Simulation summary

crystal, symmetry, theory, remark, ratio of bulk to shear moduli (K/G), longitudinal elastic wave velocity (vl) [km/s], speed of sound (transverse waves) [km/s], mean acoustic wave velocity [km/s], Debye temperature [K], amorphous limit of the lattice thermal conductivity [W/m·K]
LaIr3, R-3m, DFT (r2SCAN), "metallic, and in good metals electrons carry most of the heat", 4.40, 4.01, 1.67, 1.89, 213, 0.58
C10H18Cu2N4O10, P-1, r2SCAN+rVV10, -, 2.63, 4.36, 2.19, 2.46, 354, 1.1